Calculated properties

tetragonal titanium orthosilicate(0 0 1) (P-42₁m, No. 113), d_slab = 17.1 Å by PBEsol => valence band maximum below the vacuum level 4.93 eV
triclinic Mn₂FePtNi₆Pd₂ (P1, No. 1) by r²SCAN => average distance d_avg from Pd to the 12 nearest atoms 2.614 Å
trigonal RuCoPbO₆(11-20) (P312, No. 149), d_slab = 7.6 Å by r²SCAN (remark: doubtful) => electron work function 6.27 eV
tetragonal La₄Al₃InO₄ (I4mm, No. 107) by N12 => DOS within ~0.4 eV of E_F 0.456 states/eV per atom, excess enthalpy over a mechanical mixture of P4/nmm LaInO and P4/nmm LaAlO 5.840 meV atom⁻¹